* a-InGaZnO₄ at a low density of 5.24 g/cm³, Ga atom (bonded to 4 O; 3.03 Å from the defect) at an O vacancy holding two H (charge 0; as two H on metals; the missing O was bonded to 2 In and 1 Ga; nearest metals Ga at 1.8 Å, In at 2.3 Å, In at 2.4 Å, Ga at 3.2 Å and Ga at 3.4 Å): HSE06 on r2SCAN geometries (remark: such values missed their lab check; a learned potential made the glass) quadrupole interaction constant C_Q of the ⁷¹Ga nucleus -18.5 MHz